Calculated properties

Bi<sub>2</sub>S<sub>3</sub>Sb<sub>2</sub>Se<sub>3</sub> [Pmc2<sub>1</sub>]; rVV10; E<sub>form</sub> -0.4 eV atom⁻¹
CuInPd<sub>2</sub> [P3m1]; SCAN+rVV10; calculated VBM–CBM gap 0.0 eV
BiLaO<sub>3</sub> [Pnma]; MACE-MPA-0 (machine-learned potential) (remark: without LO-TO splitting); top zone-centre optical mode 521 cm⁻¹
wurtzite MgTe [P63mc], Ca substituting for Mg, 1 in 18; DFT-r2SCAN; lattice parameter a 4.601 Å; lattice constant c 7.478 Å; ⟨d⟩ from the doped site to its 4 NNs 3.023 Å; relative change in volume per atom 1.645 %
Ga<sub>3</sub>NPSb [Imm2], (100) slab, 3.7 Å thin film; DFT-HSE06 (remark: doubtful: it includes the strain energy of another functional's geometry); specific surface energy 0.4 J/m²
Mg<sub>7</sub>O<sub>8</sub>Zn [Cm], F substituting for O (site 3 of 8), 1/32 substitution; DFT-r2SCAN; lattice parameter a 21.18 Å; length of lattice vector b 3.287 Å; lattice constant c 5.693 Å; ⟨d⟩ from the doped site to its 4 NNs 2.149 Å; relative change in volume per atom 1.156 %
Mo<sub>3</sub>Te<sub>8</sub>Ti [Cm], neutral Mo antisite on the Te site (site 1 of 4), 24-atom supercell; r2SCAN+rVV10; N(E) within ~0.4 eV of E<sub>F</sub> 0.295 states/eV per atom
GeInTe<sub>3</sub> [R-3]; r2SCAN+D3(BJ); E<sub>form</sub> -0.3 eV atom⁻¹